HSE06 on r²SCAN geometries gives an O atom (bonded to 2 In and 1 Zn at 1.90 to 2.09 Å) in a-InGaZnO4 (low density, 4.75 g/cc) (defect-free quenched configuration #8) (remark: such values missed their lab check; a learned potential made the glass) a ¹⁷O QCC (C_Q) of 4.83 MHz.